Simulation summary

HSE06 run on bismuth orthoborate (space group Cc) finished: theoretical energy band gap = 4.5 eV
r²SCAN, harmonic run on As1 O5 Ta1 (space group C2) finished: r2SCAN wavenumber of the lowest Γ-point optical phonon (negative when imaginary) = 130 cm-1, highest zone-centre mode frequency from r²SCAN, neglecting LO–TO splitting = 981 cm-1, minimum r2SCAN phonon frequency at cell-doubling zone-boundary points (negative if imaginary) = 68 cm-1, r2SCAN imaginary soft-mode frequency (most negative value, 0 if none) = 0 cm-1, r²SCAN maximum phonon frequency ω_max = 1017 cm-1, ⟨ω_ph⟩ (r2SCAN) = 413 cm-1
DD-r²SCANH with spin-orbit coupling run on Ga1 La5 O17 Ti4 (space group Pnnm) finished: theoretical energy band gap = 4.8 eV
r2SCAN run on As1 Li2 Pt1 (space group F4̄3m) finished: density ρ = 8.62 g/cm³, signed distance to the hull of all other phases (positive above) = 55 meV per atom, cohesive energy = 3.63 eV/atom, N(E_F) = 0.33 per eV per atom
r²SCAN+U run on Mg3MnO4 (space group Pm-3m) finished: max. atomic moment = 4.15 μ_B, volume magnetization μ_0M = 0.00 T, energy of the lowest non-ferromagnetic order relative to the ferromagnetic state = -79 meV per magnetic atom
r2SCAN run on ZnIn2As2Br2 (space group Pmn21) finished: hole effective mass in the lightest direction = 0.35 m₀, largest principal effective mass of holes = 9.03 m₀, hole density-of-states effective mass = 1.11 m₀, VB1–VB2 splitting at the VBM = 0.09 eV, minimum splitting between the top two valence bands near the VBM = 0.00 eV, depth of the highest opposite-spin valence state below the valence band maximum = 0.00 eV
r2SCAN run on Ge12 Ti5 V1 (space group F222) finished: shear modulus μ = 96 GPa, elastic modulus (E) = 229 GPa
r2SCAN run on As1 Ni2 Si1 (space group Pmn2₁) finished: average volume per atom = 13 Å^3/atom